We ran a learned potential, on a structure that it relaxed and DFT didn't on Zr4MoZn3 (Im-3m, no. 229) (partner: MgO(001), face: (1 0 0)) and found that its work of adhesion at the interface with MgO(001) by machine-learned force field (MLFF-optimised geometry, not DFT-optimised) is 0.60 J/m^2 and its wetting ratio Wad/2γ with MgO(001) (ML potential at its own optimized geometry, not DFT-optimized) is 0.14.